Q: What does PBEsol ΔSCF on r2SCAN+rVV10 geometries give for a Hf atom (in C13H17HfO; bonded to O and 10 C, and to O of the surface) of the adsorbed product of the step O-H* + Hf(MeCp)2Me(OMe) → O-Hf(MeCp)2(OMe)* + CH4 on hydroxylated monoclinic HfO2 (-111) facet with 2.3 terminal OH and 2.3 μ-OH groups per nm² (adsorption density 0.76 nm⁻²) (remark: its lab check passed, but had no case like this; its calibration, in a metal, may not carry over; the product may have lower forms; less sure for a transition metal in a compound)?
A: The Hf 4f7/2 binding energy (referenced to the vacuum level of the adsorbate-free surface, calibrated to one measured line) is 21.12 eV.